formula, space group, case, theory, remark, result
rutile titanium(IV) oxide, -, "technetium atom occupying a titanium lattice site, charge 0, spin 3/2, about D2h symmetry, nucleus: Tc with 6 O at 1.99 to 2.00 Å, part of the defect and with the most spin", DD-PBE0 on HSE06 geometries, not checked against measurements, C_Q(⁹⁹Tc) -6.99 MHz
LiF(100), -, "ligand transfer F* + HI → I* + HF, which hands I to a top Li atom (originally bonded to 5 F), 1.18 nm² cell", r²SCAN+rVV10, the ligand ends on another atom, I–Li interatomic distance in the final state for the intended bonding pair 4.86 Å
reaction Mo(CH2CHCH2)Cp(CO)2* + O* → Mo(cyclo[CCHCHCHCH])(CH2CHCH2)(CO)2* + OH* on Mo(321) precovered with 10.8 O per nm², -, 1.67 nm² cell, rev-vdW-DF2, this method missed its lab check on clean surfaces' barriers; it binds differently on the clean surface; the clean surface's cell may differ in width, "E_TS(covered) − E_TS(clean), both relative to the gas phase 4.21 eV"
ordered ZnSe₀.₂₅S₀.₇₅, P-43m, "silver atom occupying a zinc lattice site, an ordered alloy", DD-RSH-CAM, a charge may not be stable; a further charge may be stable; a lower state may be missing; this method missed its lab check, most positive thermodynamically stable charge state 1 e; minimum stable charge q_min -1 e
aluminium nitride, -, "yttrium atom occupying an aluminum lattice site paired with a native nitrogen interstitial, charge +3, atom: Al with 6 N at 1.82 to 2.33 Å and 1 Al at 2.63 Å, 2.3 Å from the defect", r²SCAN ΔSCF, "such values missed their lab check, which had only other elements", final-state contribution to the Al 2p core-level shift relative to the perfect crystal -0.08 eV
gallium monophosphide, -, "nitrogen atom occupying a phosphorus lattice site paired with a vacant phosphorus site, charge 0, spin 1/2, about C1 symmetry, nucleus: Ga with 1 N at 2.03 Å and 3 P at 2.38 to 2.40 Å, 3.39 Å from the atom with the most spin", DD-PBE0 on HSE06 geometries, this charge is never the stable one; the isotropic part lacks core polarization, A_iso(⁶⁹Ga) 99.8 MHz; ⁶⁹Ga anisotropic hyperfine parameter b (A∥ = a + 2b) 4.75 MHz
bixbyite Y₂O₃(111) hydroxylated to 3.1 bridging OH groups per nm², -, "band of the bend of OH bonded to three Y (the lower in wavenumber of 2 such; 2 modes per cell) at the reacting site before the step O-H* + MoO2Cl2 → O-MoO2Cl* + HCl, 1.9 nm² cell", rev-vdW-DF2, not checked against measurements, I_IR per cell (E ⊥ surface) 2.1 km/mol
o-hafnium(IV) oxide, Pca2₁, "lanthanum atom occupying a hafnium lattice site paired with a tantalum atom occupying a hafnium lattice site, charge +1, spin 1/2, about C1 symmetry, nucleus: La with 8 O at 2.29 to 2.91 Å, part of the defect, 2.31 Å from the atom with the most spin", PBEsol on HSE06 geometries, "a lower, rearranged state exists; the electron may be partly the host's own; the isotropic part lacks core polarization", ¹³⁹La Fermi contact hyperfine coupling 84.8 MHz; anisotropic HF constant b of ¹³⁹La (defined by A∥ = a + 2b) 51.2 MHz